Simulation summary

According to PBEsol, Si replacing C in YScCS (space group P6_3mc) (1 of 8 replaced) has a near-Fermi-level density of states (DOS, window half-width ≈ 0.4 eV) of 0.171 states/eV per atom.
According to PBEsol, CsAgBr2(1 0 0) surface (space group P4/nmm) (10.4 Å thin film) has a surface formation energy of 0.2 J/m^2.
According to HSE12s, layered LiMoO2(10-10) surface (space group R-3m) (8.0 Å thin film) (remark: doubtful) has an E_vac − E_F of 3.4 eV.
According to HSE06, Zn2SiO4(1 0 0) surface (space group I-42m) (9.4 Å thin film) (remark: doubtful: it includes the strain energy of another functional's geometry) has a surface formation energy of 0.9 J/m^2.